crystal & symmetry & system & theory & remark & result \\
\hline
monoclinic Bi$_6$Se$_4$S$_2$Te$_3$ & C2/m & - & HSE06+D3 & - & ρ 7.338 g cm⁻³; average nearest-neighbor distance 2.859 Å; unit-cell edge length a 7.262 Å; length of lattice vector b 12.58 Å; lattice constant c 10.28 Å; lattice angle β of the conventional cell 103.5 degrees \\
orthorhombic Hf$_3$Pd$_4$Si$_4$ & Immm & - & r²SCAN & - & ρ 10.22 g cm⁻³; average nearest-neighbor distance 2.516 Å; unit-cell edge length a 3.965 Å; length of lattice vector b 6.755 Å; lattice constant c 13.03 Å; average distance from the Hf site to its first coordination shell 2.907 Å \\
orthorhombic TiAg & Imma & - & r²SCAN & - & ρ 7.489 g cm⁻³; average nearest-neighbor distance 2.889 Å; unit-cell edge length a 5.875 Å; length of lattice vector b 8.066 Å; lattice constant c 5.830 Å \\
orthorhombic NbCu$_6$Al$_5$ & Cmmm & - & r²SCAN & - & ρ 6.296 g cm⁻³; average nearest-neighbor distance 2.532 Å; average nearest-neighbor distance at the 14-coordinate Nb site 2.806 Å \\
monoclinic AsSb$_3$S$_3$Te$_3$ & Pm & - & r2SCAN+D3(BJ) & - & ρ 5.427 g cm⁻³; average nearest-neighbor distance 2.686 Å; unit-cell edge length a 6.938 Å; length of lattice vector b 4.024 Å; lattice constant c 10.38 Å; lattice angle β of the conventional cell 104.0 degrees \\
orthorhombic Au$_7$Cu$_2$In$_2$ & Immm & - & r²SCAN & - & ρ 14.63 g cm⁻³; average nearest-neighbor distance 2.739 Å; unit-cell edge length a 3.766 Å; length of lattice vector b 8.053 Å; lattice constant c 12.99 Å; average nearest-neighbor distance at the 12-coordinate Cu site 2.878 Å \\
monoclinic Ge$_3$Sn$_2$SeTe$_4$ & Cm & - & r²SCAN & - & ρ 5.944 g cm⁻³; average nearest-neighbor distance 2.815 Å; unit-cell edge length a 7.879 Å; length of lattice vector b 4.255 Å; lattice constant c 17.52 Å; lattice angle β of the conventional cell 96.28 degrees \\
tetragonal CrPd$_2$PtNi$_4$ & P4/mmm & - & GGA-PBEsol & not the ground state & ρ 11.78 g cm⁻³; average nearest-neighbor distance 2.551 Å; unit-cell edge length a 3.709 Å; lattice constant c 7.118 Å; average nearest-neighbor distance at the 12-coordinate Cr site 2.562 Å \\
rhombohedral NaLiCa$_2$I$_6$ & R3 & - & HSE & - & ρ 3.814 g cm⁻³; average nearest-neighbor distance 3.077 Å; unit-cell edge length a 7.822 Å; lattice constant c 21.48 Å; average nearest-neighbor distance at the 4-coordinate I site 3.143 Å \\
orthorhombic Mg$_2$BiSbN$_4$ & Pmn2$_1$ & - & HSE & - & ρ 6.053 g cm⁻³; average nearest-neighbor distance 2.047 Å; unit-cell edge length a 7.624 Å; length of lattice vector b 5.793 Å; lattice constant c 5.408 Å; average nearest-neighbor distance at the 4-coordinate Bi site 2.346 Å \\
HoMg2 & Fd-3m & - & GGA-PBEsol & - & ρ 4.588 g cm⁻³; average nearest-neighbor distance 3.185 Å; unit-cell edge length a 8.519 Å; average nearest-neighbor distance at the 6-coordinate Mg site 3.012 Å \\
Nb4Pb3 & I4/mmm & - & r²SCAN & - & ρ 11.09 g cm⁻³; average nearest-neighbor distance 2.952 Å; unit-cell edge length a 3.601 Å; lattice constant c 22.93 Å; average distance from the Pb site to its first coordination shell 3.258 Å \\
VAg2 & Cmcm & - & GGA-PBEsol & - & ρ 9.254 g cm⁻³; length of lattice vector b 4.930 Å; lattice constant c 4.647 Å \\
orthorhombic ZnIn$_2$SnSb$_4$ & Amm2 & - & r²SCAN & - & ρ 5.602 g cm⁻³; average nearest-neighbor distance 2.739 Å \\
tetragonal TiNi$_2$Pd$_2$Cu$_3$ & P4mm & - & GGA-PBEsol & - & ρ 9.583 g cm⁻³; average nearest-neighbor distance 2.506 Å; unit-cell edge length a 3.819 Å; lattice constant c 6.758 Å; average nearest-neighbor distance at the 12-coordinate Ti site 2.604 Å \\
trigonal Na$_2$MnF$_6$ & P$\bar{3}$1m & spins alternating (11-20) planes & r²SCAN & - & ρ 3.238 g cm⁻³; average nearest-neighbor distance 1.917 Å \\